Computed values

* Ge3Si2C in P3m1, Ga substituting for Si (site 1 of 2), 1 in 18: vdW-DF3-opt2 density of states within about 0.4 eV of the Fermi energy 0.097 states/eV per atom
* Ca$_{2}$ScAg$_{3}$ in P4/mmm, tetragonal: HSE density of states within about 0.4 eV of the Fermi energy 0.603 states/eV per atom
* MgIn$_{2}$AlSn$_{2}$ in Ibam, orthorhombic: r²SCAN (remark: doubtful) density of states within about 0.4 eV of the Fermi energy 0.302 states/eV per atom
* LaYRuPd in F$\bar{4}$3m, cubic, cobalt incorporated on the ruthenium sublattice (CoRu), 1 out of 8: r²SCAN density of states within about 0.4 eV of the Fermi energy 0.504 states/eV per atom